When La2CoIn8 in P4/mmm is calculated with WC, the average DOS within approximately ±0.4 eV of the Fermi level is 0.502 states/eV per atom.

We ran DFT-PBEsol on orthorhombic zinc germanium dinitride in Pna2_1 (+2% uniaxial strain along [001], other dimensions held) and found that its direction-averaged hole mass mh (harmonic mean) is 0.468 m₀, its energy relative to the unstrained structure is 4.952 meV/atom and its σ_uniaxial (tensile > 0) is 7.149 GPa.